Calculated properties

Formula & Space group & Functional & Average distance d$_{avg}$ from Ag to the 5 nearest atoms [Å] & Average distance d$_{avg}$ from Li to the 5 nearest atoms [Å] \\
\hline
Sr2Li3AgAl2Se8 & P2 & PBEsol & 2.804 & 2.840 \\